First-principles data

ZrNbRu₂ [Fm3̄m] was studied in hybrid DFT (HSE06), where its calculated Eg equals 0.0 eV.